Q: What does DFT (r2SCAN) give for the (001) surface of TaPt5Si in P4/mmm?
A: The surface formation energy is 1.31 J m-2.